Within rev-vdW-DF2 with HSE06 band edges, Pb on C's site in 3C-SiC [F-43m] (with the pure elements as reservoirs) (remark: not converged with the cell's size; not checked against measurements) is found to have a midgap formation energy of 9.49 eV and an equilibrium charge state for a mid-gap Fermi level of 1 e.